Simulation summary

Calculations on the (001) surface of KF [Fm-3m] (5.4 Å film) with PBE yield an E_vac − E_CBM of 0.9 eV. Calculations on TiCdPAs [R3m, No. 160] with PET-OMat-S (machine-learned potential) yield a bulk modulus K of 53 GPa. With rev-vdW-DF2, we obtain for TiMoS2Te2 [P-6m2] (remark: doubtful) a DOS near EF (about ±0.4 eV) of 0.597 states/eV per atom. Calculations on the (001) surface of InGaBi2 [P-4m2] (19.0 Å film) with LDA yield a γ_surf of 0.3 J m⁻². Calculations on the (001) surface of NbV2Si6 [C222] (6.5 Å film) with PET-OMAD-S (machine-learned potential) yield a γ_surf of 2.2 J m⁻². Calculations on ordered Na0.5Li0.5AlO2 [C2/m, No. 12] with PBEsol yield a theoretical band gap of 5.6 eV. With PBE+D3(BJ), we obtain for a two-dimensional crystal of BiSbSeTe2 [R3m, No. 160] (2 layers thick) (remark: doubtful) an ionisation energy of 5.4 eV. Calculations on a lead dopant on a zirconium site in ordered Hf0.5Zr0.5N [P4/mmm, No. 123] (biaxial ε∥ = +1% on (001), 12.5% Pb) with PBEsol yield a DOS near EF (about ±0.4 eV) of 0.297 states/eV per atom.